[PET-OMAD-S (machine-learned potential)] rhombohedral lithium osmate [R3̄c, no. 167], ε_biax = -3% in the (0001) plane: strain-induced change in total energy = 16.23 meV/atom, average in-plane stress (tensile positive) = -9.027 GPa